When orthorhombic OPScSr (Pmc2_1, #26) is calculated with DFT (r2SCAN), the αe is 1.72, the electron polaron binding energy is 80 meV, the electron effective mass including polaronic renormalisation is 1.5 mₑ, the hole Fröhlich coupling constant is 1.28, the binding energy of the hole polaron is 60 meV and the hole-polaron mass m_pol is 0.80 mₑ. When holes in cubic SSe3Zn4 (P-43m, #215) is calculated with PBEsol on HSE06 bands with spin–orbit coupling, the drift mobility μd at T = 300 K is 65 cm2/V·s, the weighted mobility μw at 300 K is 72 cm2/V·s, the diffusion constant at 300 K is 1.7 cm²/s, the momentum relaxation time at 300 K is 26 fs, the percentage of resistivity due to acoustic-phonon scattering, rounded to the nearest 5 percent is 5 and the transport effective mass at 300 K is 0.70 mₑ.